First-principles data

With r2SCAN, we obtain for a Tl dopant on an Al site (Tl_{Al}) (11-fold site) in delta-Pd2Al3 (sublattice concentration 1/27) a ΔE_sub of 1.66 eV.